DFT results

Q: What does rev-vdW-DF2 give for the band of the wag of CH2 bonded to C and N (mixed with the umbrella of CH3 bonded to C; 2 modes per cell) at the reacting site before the step (O)2Hf(NEtMe)2* + H2O → (O)2Hf(NEtMe)(OH)* + HNEtMe (earlier: Hf(NEtMe)4 binds at O-H and loses NEtMe as HNEtMe, then the grafted group loses NEtMe as HNEtMe to another O-H) on OH-terminated amorphous SiO2 (4.1 OH nm⁻²) (lateral cell size 1.5 nm²) (remark: not checked against measurements; one small patch, and a learned potential made the glass)?
A: The infrared intensity per cell for polarization perpendicular to the surface is 0.2 km/mol.